Computed values

BeCu2GeS4 (space group I-42m) by r²SCAN -> magnetic moment per atom 0.00 Bohr magnetons per atom